## CoCuSn4 in P4/mmm
PBEsol+DMFT results
computed band gap: 0.00 eV